Simulation summary

DFT (PBEsol) run on hexagonal Si3 Ti5 in P63/mcm, V_Ti–Cl_i pair, vacancy on the 6g Ti site (remark: not checked against measurements; a lower pair with a displaced host atom isn't counted) finished: E_f − E_f,min for Cl sites, Ti-rich limit bounded by zero native defect formation energy = 3.44 eV, E_f − E_f,min for Cl sites, Si-rich limit bounded by zero native defect formation energy = 2.02 eV, defect formation energy relative to the lowest-energy Cl site, with chemical potentials halfway between their extremes = 2.73 eV